DFT results

* KSrSb [P63/mmc], (10-10) surface, 10.0 Å film: DFT-r2SCAN surface energy 0.9 J/m²
* intermetallic PdNiIn3 [No. 164], (10-10) face, 7.7 Å thick film: HSEsol (remark: doubtful: it includes the strain energy of another functional's geometry) surface energy 1.4 J/m²
* intermetallic RuFe2Al3 [No. 123], (1 1 0) face, 8.2 Å thick film: HISS (remark: doubtful: it includes the strain energy of another functional's geometry) surface energy 1.7 J/m²
* BeZnSn2As4 (beryllium zinc tin arsenide) [No. 82], (1 0 0) face, 11.4 Å thick film: DFT-HSE06 surface energy 0.8 J/m²
* intermetallic RuNi2Cu2 [No. 166], (11-20) face, 6.4 Å thick film: DFT-HSE06 (remark: doubtful: it includes the strain energy of another functional's geometry) surface energy 1.5 J/m²
* CdGeN2 [No. 33], (0 1 0) face, 13.7 Å thick film: DFT-PBEsol surface energy 1.6 J/m²
* intermetallic BaPtNiAl5 [No. 44], (1 0 0) face, 10.3 Å thick film: DFT-r2SCAN surface energy 1.3 J/m²
* Nb2B3 (niobium boride) [No. 63], (0 0 1) face, 6.2 Å thick film: DFT-PBEsol surface energy 3.5 J/m²
* BaCaCdPAs [No. 36], (1 0 0) face, 8.7 Å thick film: DFT-HSE06 (remark: doubtful: it includes the strain energy of another functional's geometry) surface energy 0.8 J/m²
* W3B2 (tungsten boride) [No. 127], (1 0 1) face, 9.7 Å thick film: DFT-PBEsol surface energy 3.7 J/m²
* intermetallic Ti2WCu4Al [No. 11], (0 1 0) face, 6.7 Å thick film: PET-OMat-S (machine-learned potential) surface energy 1.9 J/m²
* Hf2Ru [P4/mmm], (110) surface, 9.1 Å film: HISS (remark: doubtful: it includes the strain energy of another functional's geometry) surface energy 2.2 J/m²
* AgCu [Cmmm], (001) surface, 12.4 Å film: EAM (force field) surface energy 1.2 J/m²
* intermetallic MgPd3Au3 [No. 176], (10-10) face, 12.8 Å thick film: DFT-PBEsol surface energy 1.5 J/m²
* Ti3Sn2N5 (titanium tin nitride) [No. 12], (1 0 0) face, 5.0 Å thick film: DFT-r2SCAN (remark: doubtful: it includes the strain energy of another functional's geometry) surface energy 0.0 J/m²
* intermetallic BaBi5 [No. 71], (1 0 0) face, 5.1 Å thick film: r2SCAN+SOC (remark: doubtful: it includes the strain energy of another functional's geometry) surface energy 0.2 J/m²
* intermetallic Pt3Ni [No. 166], (11-20) face, 8.2 Å thick film: MEAM (force field) surface energy 2.1 J/m²
* Pt2Cu [Pnma], (001) surface, 8.1 Å film: DFT-HSE06 (remark: doubtful: it includes the strain energy of another functional's geometry) surface energy 1.7 J/m²
* intermetallic MgNiIn [No. 62], (1 0 0) face, 17.0 Å thick film: DFT-HSE06 (remark: doubtful: it includes the strain energy of another functional's geometry) surface energy 1.1 J/m²
* intermetallic AgCu4 [No. 123], (1 0 1) face, 10.6 Å thick film: DFT-HSE06 (remark: doubtful: it includes the strain energy of another functional's geometry) surface energy 1.2 J/m²
* La3Pd [Pnma], (100) surface, 10.8 Å film: r2SCAN+SOC surface energy 0.9 J/m²
* Sr2CdTeO6 [C2/m], (010) surface, 5.7 Å film: DFT-HSE06 surface energy 1.0 J/m²
* SrWO4 (strontium tungsten oxide) [No. 36], (0 1 0) face, 14.5 Å thick film: DFT-r2SCAN surface energy 0.4 J/m²
* ordered In0.2Ga0.8As [No. 119], (1 0 0) face, 8.1 Å thick film: DFT-r2SCAN surface energy 0.7 J/m²
* PbO2 (lead oxide) [No. 62], (0 0 1) face, 14.1 Å thick film: AM05 (remark: doubtful: it includes the strain energy of another functional's geometry) surface energy 1.0 J/m²
* ZrCo4P2 (zirconium cobalt phosphide) [No. 136], (0 0 1) face, 5.2 Å thick film: DFT-HSE06 (remark: doubtful: it includes the strain energy of another functional's geometry) surface energy 2.1 J/m²
* ordered CdS0.5Te0.5 [No. 160], (11-20) face, 4.4 Å thick film: DFT-r2SCAN surface energy 0.2 J/m²
* intermetallic Ti4TaAl5 [No. 10], (1 1 0) face, 10.3 Å thick film: PET-OMat-S (machine-learned potential) surface energy 2.0 J/m²
* Na3Ca2TaO6 (sodium calcium tantalum oxide) [No. 70], (0 0 1) face, 4.9 Å thick film: DFT-r2SCAN surface energy 1.2 J/m²
* MnAlSi (manganese aluminum silicide) [No. 62], (0 1 0) face, 9.1 Å thick film: DFT (LDA) (remark: doubtful: it includes the strain energy of another functional's geometry) surface energy 2.8 J/m²
* Sc3MoN4 (scandium molybdenum nitride) [No. 13], (0 1 0) face, 12.4 Å thick film: DFT-HSE06 (remark: doubtful: it includes the strain energy of another functional's geometry) surface energy 2.5 J/m²
* Y4InSe3 (yttrium indium selenide) [No. 139], (1 0 0) face, 14.5 Å thick film: DFT (LDA) (remark: doubtful: it includes the strain energy of another functional's geometry) surface energy 0.8 J/m²